With HSE06 hybrid DFT, we obtain for a neutral interstitial hydrogen atom in Ge$_{7}$Nb$_{10}$ in No. 162 (34-atom host supercell) a density of states within about 0.4 eV of the Fermi level of 0.401 states/eV per atom.

With DFT (PBEsol), we obtain for C$_{3}$GeSi$_{4}$ in No. 38 a density of states within about 0.4 eV of the Fermi level of 0.114 states/eV per atom.

With r2SCAN meta-GGA, we obtain for Ba$_{2}$CaMg$_{3}$ in No. 123 a density of states within about 0.4 eV of the Fermi level of 0.888 states/eV per atom.

Calculations on neutral palladium on the copper site (5-fold site) in As$_{4}$Cu$_{3}$La$_{2}$Pd in No. 115 (30-atom host supercell) with HISS yield a density of states within about 0.4 eV of the Fermi level of 0.242 states/eV per atom.

Calculations on a neutral silicon monovacancy (next to 3 Au) in AuCuSi$_{2}$Y$_{2}$ in No. 187 (24-atom host supercell) with TM yield a density of states within about 0.4 eV of the Fermi level of 0.524 states/eV per atom.

Calculations on a neutral interstitial hydrogen atom in IrMgO$_{6}$Zn$_{2}$ in No. 146 (40-atom host supercell) with r2SCAN meta-GGA yield a density of states within about 0.4 eV of the Fermi level of 0.528 states/eV per atom.

With HSE06 hybrid DFT, we obtain for tin replacing indium in In$_{2}$PdRh in No. 123 (substitution level 1/16) a density of states within about 0.4 eV of the Fermi level of 0.361 states/eV per atom.

Calculations on rhodium replacing arsenic in AsCu$_{3}$S$_{4}$ in No. 121 (substitution level 1/4) with WC yield a density of states within about 0.4 eV of the Fermi level of 0.279 states/eV per atom.